Computed values

compound	symmetry	theory	atomic volume [Å3/atom]
Ru2Pt3	R-3m	MACE-MPA-0 (machine-learned potential)	15.0